Computed values

According to r2SCAN+rVV10, AuSbTe3 (#166) has a density of 8.14 g/cm³, an energy above competing phases of 40 meV/atom, a cohesive energy of 2.89 eV/atom and a states at Fermi level of 0.42 per eV per atom.

At the r2SCAN+rVV10 level, LiYZrON2 (P3m1) shows a shear modulus of 52 GPa and a Young's modulus of 136 GPa.